1. otherwise unpassivated Si(001)-(2×1), reaction SiH2Cl* → SiHCl* + H* (decomposition of an adsorbed fragment; the group's H moves to a surface Si atom that is bonded to its site, and its Si atom bonds to a surface Si atom that is bonded to its site) at neighbouring atoms of two dimers in one row (Si-SiH2Cl and Si-Cl), 2.36 nm² supercell: HSE06-D3(BJ)//r2SCAN+rVV10 (remark: r2SCAN+rVV10 missed its lab check on barriers; a bare dimer is flat rather than buckled in some state) activation barrier 0.69 eV, reverse barrier 0.85 eV
2. α-cristobalite SiO<sub>2</sub>(101) surface with 4.9 single silanols/nm², etch step (*O)SiF3 + HF(g) → *OH + SiF4(g) (HF breaking the last Si-O back bond), cell area 1.63 nm²: HSE06-D3(BJ)//r2SCAN+rVV10 with a ωB97M-V cluster correction (remark: r2SCAN+rVV10 missed its lab check on barriers) activation barrier (from the adsorbed state) 1.28 eV, transition-state energy (relative to the separated reactants) 0.71 eV, reverse barrier (from the adsorbed products) 1.02 eV
3. amorphous Si3N4 with 4.3 NH2 and 4.3 NH per nm², reaction C4H7O2* + H* → C3H8 + CO2* at a full inhibitor layer of butanoic acid (bound by nPrCOOH + NH2* → C4H7O2* + NH3; 4.3 per nm²), 1.16 nm² cell: rev-vdW-DF2//r2SCAN+rVV10 (remark: r2SCAN+rVV10 missed its lab check on layers' densities and losses; its edge-sharing tetrahedra may be unusually reactive; one patch of a glass that a learned potential made; the slab has a lower form) activation barrier 3.42 eV, reaction energy (to the adsorbed products) 0.19 eV, reaction energy (to the separated products) 0.49 eV, desorption energy of the gaseous product 0.30 eV
4. stepped silicon (001)-(2×1) surface, rebonded SB edge structure, all other surface sites capped by H, reaction SiH3CH3(g) → SiH2CH3* + H* (dissociative adsorption) at two neighbouring rebonded atoms at a step's foot (bare Ge and bare Ge), 4.73 nm² supercell: RPBE//r2SCAN+rVV10 (remark: r2SCAN+rVV10 missed its lab check on barriers) activation barrier (from the adsorbed state) 0.18 eV, transition-state energy (relative to the separated reactants) 0.20 eV, reverse barrier 1.60 eV
5. amorphous HfO2 with 6.7 OH per nm², reaction Hf(MeCp)2Me2 → Hf(MeCp)2Me* + Me* (Hf(MeCp)2Me2 = dimethylbis(methylcyclopentadienyl)hafnium), 1.19 nm² cell: optB88-vdW//r2SCAN+rVV10 (remark: r2SCAN+rVV10 missed its lab check on barriers; a lower path may exist; crowded by its periodic images; one patch of a glass that a learned potential made; other bonds change too) activation barrier (from the adsorbed state) 1.58 eV